First-principles data

We ran r2SCAN+D3(BJ) on InAlN2 (space group P3m1) (+0.5% biaxial strain in the (0001) plane) and found that its computed band gap E_g is 1.4 eV. In experiments on Al0.5In0.5N (alloy, wurtzite, P63mc), the optical gap is 2.56 eV (film, sputtered on sapphire, degenerate n-type 10^20-10^21 cm-3, Burstein-Moss shifted). We ran HSE06 on MgZnSSe (space group R3m) (on the lattice of MgCdSSe) and found that its computed band gap E_g is 1.5 eV. We ran LDA on CdZn5S3Te3 (space group P3m1) and found that its computed band gap E_g is 0.0 eV. We ran HSE06@PBE on CaCdS2O8 (space group Amm2) (+2.4% uniaxial strain along [100]) and found that its computed band gap E_g is 5.4 eV. When beta-Si3N4 (space group P63/m) is calculated with LAK, the computed band gap E_g is 5.4 eV. In experiments on Si3N4 (amorphous), the band gap is 5.0 eV (stoichiometric). When Ge4SnSeTe4 (space group P4mm) is calculated with rev-vdW-DF2, the computed band gap E_g is 0.0 eV. We ran GW (G0W0 from PBE) on SrAl2TiO6 (space group I-42m) and found that its computed band gap E_g is 2.9 eV. When HgSiNP (space group P3m1) is calculated with HSE06, the computed band gap E_g is 0.8 eV. When Sb4S3Te3 (space group C2/m) is calculated with HSE06 (remark: doubtful: the step to a band edge, which was taken from another method's bands, may not hold here), the computed band gap E_g is 0.0 eV. When smithsonite (ZnCO3) is calculated with GW (G0W0 from PBE), the computed band gap E_g is 6.0 eV. We ran PBEsol on a sheet of MgO and found that its computed band gap E_g is 3.1 eV. We ran r2SCAN on spherocobaltite (CoCO3) (+3% uniaxial strain along [0001]) and found that its computed band gap E_g is 1.6 eV.